Simulation summary

* PbTi₂SnO₆ (P4/mmm, tetragonal), under 3 GPa pressure: PBEsol change in volume -1.488 %
* MgZnSSe (P3m1, trigonal), under 6 GPa pressure: r2SCAN change in volume -7.820 %
* divanadium trioxide (R3̄m, rhombohedral), under 4 GPa pressure: PBEsol change in volume -9.789 %
* MoSnS₂Te₂ (P6̄m2, hexagonal), under 6 GPa pressure: rev-vdW-DF2 change in volume -9.751 %